DFT results

Q: What does hybrid DFT (HSE06) give for Mn_Si (site 2 of 2) in 4H-SiC (1 of 16 replaced) (remark: doubtful: it includes the strain energy of another functional's geometry)?
A: The ΔE_sub is 3.69 eV.

Task: estimate the hybrid DFT (HSE06) result for Ag_Ru in Ru3Pt (space group P6_3/mmc) (1 of 18 replaced).
Answer: ΔE_sub 1.40 eV

Task: estimate the r2SCAN+SOC result for In_Ge (site 1 of 3) in RhGe4 (space group P3_121) (1 of 24 replaced) (remark: doubtful: it includes the strain energy of another functional's geometry).
Answer: ΔE_sub 0.06 eV

Task: estimate the DFT (PBEsol) result for Hf_Nb in NbRhCu4 (space group F-43m) (1 of 4 replaced).
Answer: ΔE_sub -1.14 eV

Q: What does DFT (r2SCAN) give for Co_In (3-fold site) in In3Se4 (space group R-3m) (1 of 12 replaced) (remark: doubtful: it includes the strain energy of another functional's geometry)?
A: The ΔE_sub is 1.01 eV.

Q: What does r2SCAN+SOC give for Bi_Sb in Pt6CuSb (space group Fm-3m) (1 of 4 replaced) (remark: doubtful: it includes the strain energy of another functional's geometry)?
A: The ΔE_sub is 1.24 eV.

Task: estimate the DFT (r2SCAN) result for Zn_Ga in Zr5Co2Ga (space group I4/mcm) (1 of 4 replaced).
Answer: ΔE_sub 0.93 eV

Task: estimate the DFT (r2SCAN) result for Pb substituting for Mg (site 1 of 2) in Mg2La (space group P63/mmc) (1 in 24).
Answer: ΔE_sub -1.14 eV

Q: What does DFT (PBEsol) give for Sb_As in IrAsTe (space group P2_13) (1 of 8 replaced)?
A: The ΔE_sub is 0.35 eV.

Q: What does DFT-LDA give for a vanadium-for-Ga substitution in 2H β-GaSe (1 of 16 replaced) (remark: doubtful: it includes the strain energy of another functional's geometry)?
A: The ΔE_sub is 1.81 eV.

Q: What does WC give for Ge_P (site 1 of 3) in In2Ga2P3Sb (space group P3m1) (1 of 12 replaced) (remark: doubtful: it includes the strain energy of another functional's geometry)?
A: The ΔE_sub is 1.00 eV.

Q: What does hybrid DFT (HSE06) give for P_S (site 1 of 3) in In6Se3S5 (space group R3m) (1 of 10 replaced) (remark: doubtful: it includes the strain energy of another functional's geometry)?
A: The ΔE_sub is -0.35 eV.

Task: estimate the DFT (PBEsol) result for Ge_Al in La2Ir4AlSn3 (space group P-4m2) (1 of 4 replaced).
Answer: ΔE_sub 0.22 eV

Task: estimate the rVV10 result for Ge substituting for Sb in SbSeCl (space group R-3m) (1 in 8).
Answer: ΔE_sub 0.53 eV

Task: estimate the hybrid DFT (HSE06) result for Co_Cu (site 2 of 2) in BaCu3O4 (space group Cmmm) (1 of 12 replaced) (remark: doubtful: it includes the strain energy of another functional's geometry).
Answer: ΔE_sub -1.24 eV

Task: estimate the DFT-LDA result for Ag_Pt in BaTiPt (space group P4/nmm) (1 of 8 replaced) (remark: doubtful: it includes the strain energy of another functional's geometry).
Answer: ΔE_sub 2.33 eV

Q: What does DFT (r2SCAN) give for a vanadium-for-Ru substitution in RuN2 (space group Pnnm) (1 of 8 replaced) (remark: doubtful)?
A: The ΔE_sub is -1.75 eV.

Task: estimate the SevenNet-l3i5 (machine-learned potential) result for Zr substituting for Ti in Ti2RuAu (space group P4/mmm) (1 in 16).
Answer: ΔE_sub 0.10 eV

Task: estimate the WC result for Sn_Ga (site 1 of 2) in SrGa4O7 (space group C2/c) (1 of 8 replaced) (remark: doubtful: it includes the strain energy of another functional's geometry).
Answer: ΔE_sub 2.14 eV

Q: What does DFT (r2SCAN) give for Y_Cr (12-fold site) in Cr (space group Pm-3n) (1 of 32 replaced)?
A: The ΔE_sub is 4.66 eV.

Q: What does DFT (PBEsol) give for Sb_Te (next to 1 Be) in BeCd4Te5 (space group Cm) (1 of 15 replaced)?
A: The ΔE_sub is 1.51 eV.

Q: What does DFT (PBEsol) give for Pb_Nb (14-fold site) in Ta4Nb3V (space group P4/mmm) (1 of 12 replaced)?
A: The ΔE_sub is 0.72 eV.

Task: estimate the DFT (r2SCAN) result for Cu_Au in BaAu (space group Pnma) (1 of 16 replaced).
Answer: ΔE_sub 1.61 eV

Task: estimate the PET-OMat-S (machine-learned potential) result for I_Te (site 3 of 3) in Cu2SiTe3 (space group Cc) (1 of 18 replaced).
Answer: ΔE_sub 0.60 eV